DFT results

## InGaZnO$_{4}$ (amorphous), O atom (bonded to 1 In, 1 Ga and 1 Zn; 3.98 Å from the defect) at an O vacancy holding one H (charge -1; as H on metal; the missing O was bonded to 1 In, 1 Ga and 1 Zn; nearest metals Ga at 1.4 Å, In at 1.7 Å, Zn at 2.2 Å, Zn at 3.3 Å and In at 3.5 Å)
HSE06 on r2SCAN geometries results
remark: such values missed their lab check; a learned potential made the glass; metals trap two of the electrons, and in HSE06 such forms are almost never as stable as charge +1
NQCC C_Q for ¹⁷O: 5.95 MHz